1. Ge, H–F complex (H<sub>i</sub>–F<sub>i</sub>), at the measured lattice, charge 0, atom: Ge with 4 Ge at 2.43 to 2.45 Å, 4.9 Å from the defect: r2SCAN Ge Bader charge q (ground state) -0.02 e, defect-induced change in the Bader charge on germanium -0.02 e